Simulation summary

| compound | system | theory | remark | quadrupole interaction constant C_Q of the ⁷¹Ga nucleus [MHz] |
|---|---|---|---|---|
| low-density a-InGaZnO$_{4}$ (ρ = 5.24 g/cm³) | Ga atom (bonded to 4 O; 2.43 Å from the defect) at an O vacancy holding two H (charge +2; as one H on metal and a hydroxyl; the missing O was bonded to 2 Ga and 1 Zn; nearest metals Ga at 1.7 Å, Ga at 1.9 Å, In at 4.0 Å, Ga at 4.0 Å and Zn at 4.2 Å) | HSE06 on r2SCAN geometries | such values missed their lab check; a learned potential made the glass | 9.8 |